Calculated properties

orthorhombic YNbIr2Sb2 [#31] by PET-MAD-S 1.6 (machine-learned potential) -> bulk elastic modulus 126 GPa
trigonal Pt3Ir2Co5 [#156] by PET-OMat-S (machine-learned potential) -> bulk elastic modulus 230 GPa
tetragonal Ag8Pb [#139] by DFT (r2SCAN) -> bulk elastic modulus 89 GPa
orthorhombic CaB2Se4 [#66] by DFT-PBEsol -> bulk elastic modulus 44 GPa
Cu2HgAl2S5 [Cc] by MACE-MPA-0 (machine-learned potential) -> bulk elastic modulus 54 GPa
hexagonal LaCu2Ga [#194] by SevenNet-0 (machine-learned potential) (remark: doubtful: it relaxed to a cell whose proportions differ from the given one's by over 8%) -> bulk elastic modulus 78 GPa
La2NiIn4Ge2 [I4/mmm] by MACE-MPA-0 (machine-learned potential) -> bulk elastic modulus 65 GPa
tetragonal CuSiP2 [#122] by PET-MAD-S 1.6 (machine-learned potential) -> bulk elastic modulus 93 GPa
cubic CsCoBr3 [#221] by DFT (r2SCAN) (remark: not the ground state) -> bulk elastic modulus 36 GPa
monoclinic CrAsS2 [#12] by SevenNet-l3i5 (machine-learned potential) (remark: doubtful: it relaxed to a cell whose proportions differ from the given one's by over 8%) -> bulk elastic modulus 118 GPa
trigonal TaSi3CGe3 [#156] by PET-OMAD-S (machine-learned potential) -> bulk elastic modulus 101 GPa
orthorhombic Ta5V3N8 [#38] by DFT-PBEsol -> bulk elastic modulus 354 GPa
double perovskite Ba2CdWO6 by MACE-MPA-0 (machine-learned potential) -> bulk elastic modulus 110 GPa
hexagonal HfZr5N6 [#189] by DFT (r2SCAN) -> bulk elastic modulus 220 GPa
4H-SiC [#186] by DFT-PBEsol -> bulk elastic modulus 222 GPa; vs expt.: bulk modulus 220 GPa (4H, 300 K)
cubic ordered CsCd0.5Zn0.5F3 [#225] by DFT-PBEsol -> bulk elastic modulus 71 GPa
tetragonal Mn3Al4 [#139] by PET-OMat-S (machine-learned potential) -> bulk elastic modulus 136 GPa
PbTe [P63/mmc] by DFT-PBEsol -> bulk elastic modulus 43 GPa; vs expt.: PbTe (rock-salt, Fm-3m): bulk modulus 41 GPa
ScAgSi2 [P4/nmm] by DFT-PBEsol -> bulk elastic modulus 102 GPa
orthorhombic YFeC2 [#38] by SevenNet-0 (machine-learned potential) -> bulk elastic modulus 157 GPa
tetragonal TiAg [#141] by hybrid DFT (HSE06) (remark: doubtful) -> bulk elastic modulus 105 GPa
Nb5S2 [I4/mmm] by rVV10 -> bulk elastic modulus 95 GPa
monoclinic Zr2TiPd2Ni2As4 [#6] by PET-OMat-S+D3(BJ) (machine-learned potential) -> bulk elastic modulus 142 GPa
monoclinic La4PTe2Se [#10] by hybrid DFT (HSE06) -> bulk elastic modulus 65 GPa